YBi2InO6 (P21/c), at 300 K; r²SCAN; median mean free path of heat-carrying phonons: 30 nm; median speed of heat-carrying phonons: 2.3 km s⁻¹; κ-weighted median phonon relaxation time: 14 ps